At the r2SCAN+U level, Mn2GeIrO6 [R3] shows a magnetic moment per atom of 0.90 μ_B/atom.
At the r²SCAN level, rhombohedral C2Na2O6Pb [R-3] shows a shear modulus μ of 23.6 GPa and an E of 62 GPa.
According to rev-vdW-DF2, 4H-tin disulfide has a V/N of 23.1 Å³/atom.
According to r²SCAN, hexagonal Al3La2Sc [P6_3/mmc] has a density of 4.57 g/cm3, a cohesive energy of 4.24 eV atom⁻¹ and a density of states at the Fermi energy of 0.568 per eV per atom.
According to r²SCAN, monoclinic FeRh2Se4 [C2/m] has a V/N of 19.1 Å³/atom.
According to G0W0 with spin-orbit coupling, cubic AuBrCs2 [Fm-3m] has a computed E_gap of 5.07 eV.
According to r²SCAN, V2MoB4 [Immm] has an E_f of -0.70 eV atom⁻¹.
According to r²SCAN, Pd2B [Pnnm] has a magnetic moment per atom of 0.00 μ_B/atom.